ωB97X-D3(BJ) predicts that the transition state of the gas-phase oxidative addition NbCp(CO)3 + CH3OH → NbH(CH3O)Cp(CO)3 (S = 0 pathway) has an O···H separation in the bond undergoing cleavage of 1.47 Å, an order of the breaking oxygen-hydrogen bond from Mayer analysis of 0.21, a Nb···O separation in the nascent bond of 2.19 Å, a Mayer bond order (MBO) of the Nb–O bond being formed of 0.56, a Nb···H separation in the nascent bond of 1.80 Å and a Mayer bond order (MBO) of the Nb–H bond being formed of 0.45.